ordered Mg0.75Zn0.25S in P-43m
functional: GW (G0W0@r2SCAN)
calculated smallest valence-to-conduction band separation at the same k-point: 4.94 eV
Z_VBM: 0.78
Z factor at the conduction band edge: 0.82
bandgap calculated with spin–orbit coupling (SOC): 4.91 eV
calculated minimum direct band gap with spin-orbit coupling: 4.91 eV